Calculated properties

PBEsol+DMFT gives tetragonal HfZrNb2Si2 [I4mm, tetragonal] a maximum dynamically screened moment of a d shell in the paramagnetic state of 0.059 μB, a largest instantaneous d-shell magnetic moment of 1.710 μB and a mass enhancement m*/m of 1.049.

DFT (r2SCAN) predicts that CaZr2Ni2 [I4/mmm] (remark: without LO-TO splitting) has a maximum zone-center phonon frequency (no LO-TO splitting) of 260 cm⁻¹.

hybrid DFT (HSE06) gives tetragonal RbBr2 [I4/mmm, tetragonal] a mass per unit volume of 3.076 g/cc, an average nearest-neighbor distance ⟨dNN⟩ of 2.949 Å, a unit cell dimension a of 4.824 Å, a unit-cell edge length c of 22.76 Å and an average distance from the Br site to the atoms in its nearest-neighbour shell of 2.697 Å.

hybrid DFT (HSE06) predicts that monoclinic Co2NiAl3 [C2/m, monoclinic] (-4.5% biaxial strain parallel to (001)) has a density of states N(E) averaged over approximately EF ± 0.2 eV of 0.232 states/eV per atom, a strain-induced change in total energy of 47.10 meV atom⁻¹ and an avg. in-plane stress (+ = tension) of -14.99 GPa.